Computed values

* adsorbed MoO2F2 on Mo(111): detailed balance with unit sticking on optB88-vdW//rev-vdW-DF2 (remark: the same calculation in rev-vdW-DF2 missed its lab check on binding energies) log10 k_des (s⁻¹) at 200 °C -39.0, log10 k_des (s⁻¹) at 300 °C -29.0, log10 k_des (s⁻¹) at 400 °C -22.0